Simulation summary

## a single Mg adatom on Cu(110)
DFT-PBEsol results
remark: the same calculation in r2SCAN+rVV10 missed its lab check on barriers
hopping diffusion barrier in the easiest direction: 0.136 eV
hopping diffusion barrier in the second easiest direction: 0.871 eV
barrier for exchange with a surface atom: 0.331 eV